When a neutral molybdenum vacancy (V_Mo) in MoSiC₂ in P6₃mc (32-atom supercell) is calculated with DFT-PBEsol, the DOS within ~0.4 eV of EF is 0.407 states/eV per atom.
When bcc In is calculated with DFT-PBEsol, the DOS within ~0.4 eV of EF is 0.496 states/eV per atom.
We ran DFT-PBE on a neutral barium vacancy (V_Ba) (site 1 of 2) in Ba₃TaTi₂O₉ in P4/mmm (30-atom supercell) and found that its DOS within ~0.4 eV of EF is 0.000 states/eV per atom.
We ran DFT-PBEsol on lithium substituting for copper (Li_Cu) (site 5 of 6) in Cu₁₅Al₄ in P4/mmm (with 6.67% lithium) and found that its DOS within ~0.4 eV of EF is 0.308 states/eV per atom.
When phosphorus substituting for carbon (P_C) (site 2 of 7) in HfTa₄Nb₂C₇ in R3m (with 14.3% phosphorus) is calculated with DFT-PBEsol, the DOS within ~0.4 eV of EF is 0.381 states/eV per atom.
We ran DFT-r2SCAN on hafnium substituting for lanthanum (Hf_La) in rock-salt LaTe (site fraction 1/16) and found that its DOS within ~0.4 eV of EF is 0.709 states/eV per atom.
We ran GFN1-xTB (tight binding) on nitrogen substituting for sulfur (N_S) in 1T-TiS₂ (+1.5% biaxial strain in the (0001) plane, 1/18 doping) (remark: doubtful: it relaxed to a cell whose proportions differ from the given one's by over 8%) and found that its DOS within ~0.4 eV of EF is 0.435 states/eV per atom.
We ran DFT-PBE on Ge substituting for Si (next to 4 Pd and 2 Pt) in PtPdSi2 in P4mm (1 in 16) and found that its DOS within ~0.4 eV of EF is 0.229 states/eV per atom.
We ran AM05 on C15 NbCr2 in Fd-3m (remark: doubtful) and found that its DOS within ~0.4 eV of EF is 1.038 states/eV per atom.
We ran revPBE+D3(BJ) on germanium substituting for arsenic (Ge_As) in InBPAs in P3m1 (site fraction 1/9) and found that its DOS within ~0.4 eV of EF is 0.099 states/eV per atom.
We ran DFT-r2SCAN on a neutral beryllium antisite on the titanium site (Be_Ti) (next to 6 Be, 2 Ga and 6 Ti) in Be₂GaTi₃ in P-3m1 (36-atom supercell) and found that its DOS within ~0.4 eV of EF is 0.577 states/eV per atom.
When a neutral silicon vacancy (V_Si) (site 2 of 6) in Ti₂TaNbSi₈ in Cm (24-atom supercell) is calculated with DFT-PBEsol, the DOS within ~0.4 eV of EF is 0.305 states/eV per atom.
We ran r²SCAN+rVV10 on HfZrCrN₃ in P3m1 and found that its DOS within ~0.4 eV of EF is 0.264 states/eV per atom and its largest atomic spin magnetic moment is 2.122 μB.
We ran DFT (LDA) on Sc₃BIn in R-3m (remark: doubtful) and found that its DOS within ~0.4 eV of EF is 0.844 states/eV per atom.
When HfTi₂N₃ in I4/mmm is calculated with DFT-PBE, the DOS within ~0.4 eV of EF is 0.396 states/eV per atom.
We ran optB88-vdW on chlorine substituting for sulfur (Cl_S) (next to 3 Zr) in ZrWS₂Se₂ in P3m1 (with 25% chlorine) and found that its DOS within ~0.4 eV of EF is 0.331 states/eV per atom.
When Fe substituting for Ni (next to 8 Zn) in Ni5Zn2Al3 in P4/mmm (10% Fe) is calculated with DFT-PBE, the DOS within ~0.4 eV of EF is 0.534 states/eV per atom, the spin polarization near EF is -11.48 %, the total spin magnetic moment of the cell is 1.827 μB and the largest atomic spin magnetic moment is 2.178 μB.
When V₃WC₄ in Pm-3m is calculated with DFT-PBEsol, the DOS within ~0.4 eV of EF is 0.543 states/eV per atom.
We ran r²SCAN+rVV10 on Bi substituting for Sn in A15 Nb3Sn in Pm-3n (1 in 8) (remark: doubtful) and found that its DOS within ~0.4 eV of EF is 0.946 states/eV per atom.
We ran DFT-PBEsol on TaNbN2 in P321 and found that its DOS within ~0.4 eV of EF is 0.127 states/eV per atom.
When C substituting for B (3-fold site) in Ru2B3 in P63/mmc (16.7% C) is calculated with SCAN, the DOS within ~0.4 eV of EF is 0.443 states/eV per atom.
When tellurium substituting for iodine (Te_I) in InVP₂I₂ in P-6m2 (site fraction 1/8) is calculated with PBE+D3(BJ), the DOS within ~0.4 eV of EF is 0.556 states/eV per atom.
When a neutral selenium vacancy (V_Se) (next to 3 Hf) in HfTiSe₂Te₂ in P3m1 (24-atom supercell) is calculated with rev-vdW-DF2, the DOS within ~0.4 eV of EF is 0.453 states/eV per atom.
When zirconium substituting for tantalum (Zr_Ta) (site 1 of 2) in Ta₄NbVC₄ in C2/m (with 25% zirconium) is calculated with revTPSS, the DOS within ~0.4 eV of EF is 0.306 states/eV per atom.
We ran DFT-PBEsol on WMo₃N₄ in P-3m1 and found that its DOS within ~0.4 eV of EF is 0.394 states/eV per atom.
When As substituting for Si (site 3 of 4) in HfZrTi2Si4 in Pm (25% As) is calculated with DFT-PBEsol, the DOS within ~0.4 eV of EF is 0.475 states/eV per atom.
When cadmium substituting for gallium (Cd_Ga) in A15 Nb₃Ga (with 25% cadmium) is calculated with DFT-r2SCAN, the DOS within ~0.4 eV of EF is 1.158 states/eV per atom.
When Ti₂NbCN₂ in Imm2 is calculated with LDA+SOC, the DOS within ~0.4 eV of EF is 0.378 states/eV per atom.
We ran DFT (LDA) on Pt₃NiSi₄ in Cm and found that its DOS within ~0.4 eV of EF is 0.252 states/eV per atom.
When Nb₂WCN₂ in P3m1 is calculated with DFT-PBEsol, the DOS within ~0.4 eV of EF is 0.176 states/eV per atom.
We ran DFT-PBE on lanthanum substituting for calcium (La_Ca) in MgCu2-type CaAl₂ (with 12.5% lanthanum) and found that its DOS within ~0.4 eV of EF is 0.514 states/eV per atom.
We ran rev-vdW-DF2 on tungsten substituting for molybdenum (W_Mo) in TaNbMo₂Al₁₂ in Pmmm (site fraction 1/4) (remark: doubtful: the cells may differ in a second way, such as a distortion that only some of them made, so their differences needn't come from the stated change) and found that its DOS within ~0.4 eV of EF is 0.297 states/eV per atom.